DFT results

formula	symmetry	case	functional	shortest Au–N bond length, q = -2 [Å]	off-centre displacement of the Au atom at charge -2 [Å]
monoclinic Al$_{7}$InN$_{8}$	No. 8	Au$_{In}$ defect, an ordered alloy	HSE06	2.14	0.32